DFT results

RhO(CH2CHCHCH2)* fragmentation step giving RhO* + CH2CHCHCH2* on an Rh(100) slab by harmonic transition-state theory on RPBE//rev-vdW-DF2 -> log₁₀ of the forward rate constant k_f (s⁻¹) at 200 °C 7.5, log₁₀ of the forward rate constant k_f (s⁻¹) at 300 °C 8.4, log₁₀ of the forward rate constant k_f (s⁻¹) at 400 °C 9.1, log10 of the reverse rate constant in s⁻¹ at 300 °C, per site at unit coverages 7.8
detachment of acac from BH2 in BH2OC(CH3)(CHC(CH3)(O))* on Ru(10-11), with both fragments remaining adsorbed, acac: acetylacetonate by harmonic transition-state theory on rev-vdW-DF2 (remark: this method missed its lab check on barriers; a lower, chelated state may have been missed) -> log₁₀ of the forward rate constant k_f (s⁻¹) at 200 °C 4.5, log₁₀ of the forward rate constant k_f (s⁻¹) at 300 °C 5.9, log₁₀ of the forward rate constant k_f (s⁻¹) at 400 °C 6.9